DFT results

formula	space group	case	method	result
RuCo$_5$Ni	Cm	uniaxial strain ε = -1.2% along [010]	PBE	longest distance from Ni to its first shell of neighbours 2.541 Å; mean transverse strain 0.386 %
MnFe$_2$Pt$_4$Ni$_5$	Pmm2	uniaxial strain ε = -1.5% along [100]	PBEsol	longest distance from Ni to its first shell of neighbours 2.721 Å; mean transverse strain 0.572 %
Ni8SiGe7	Pm	+1.6% biaxial strain in the (001) plane	PBEsol	longest distance from Ni to its first shell of neighbours 2.897 Å; strain normal to the (001) plane -1.762 %
FeCo$_2$Ni	C2/m	uniaxial strain ε = -1.5% along [010]	PBE	longest distance from Ni to its first shell of neighbours 2.524 Å; mean transverse strain 0.470 %
CoNiF$_4$	P2$_1$/c	uniaxial strain ε = -0.75% along [010]	PBEsol	longest distance from Ni to its first shell of neighbours 1.999 Å; mean transverse strain 0.317 %
TiPt$_2$NiSi$_4$	Pm	+1% isotropic strain within the (010) plane	PBEsol	longest distance from Ni to its first shell of neighbours 2.469 Å; strain normal to the (010) plane -1.421 %
Ni$_2$GeSi	P2$_1$/m	at p = 8 GPa	PBE	longest distance from Ni to its first shell of neighbours 2.793 Å; change in volume -4.718 %
Hf$_2$CoNi$_3$Si$_4$	C222	-	PBE	longest distance from Ni to its first shell of neighbours 2.270 Å
NiSbSe$_4$	P2/m	+1.5% isotropic strain within the (001) plane	PBEsol	longest distance from Ni to its first shell of neighbours 2.466 Å; strain normal to the (001) plane -1.300 %
Fe$_3$Co$_3$Pd$_2$Ni$_4$	Cm	uniaxial strain ε = +1.2% along [100]	PBEsol	longest distance from Ni to its first shell of neighbours 2.630 Å; mean transverse strain -0.376 %
Fe5Ni	Cmmm	+1.5% biaxial strain in the (001) plane	PBE	longest distance from Ni to its first shell of neighbours 2.519 Å; strain normal to the (001) plane -1.190 %
Fe$_4$Co$_3$Ni	Cmmm	uniaxial strain ε = -1.5% along [010]	PBE	longest distance from Ni to its first shell of neighbours 2.909 Å; mean transverse strain 0.639 %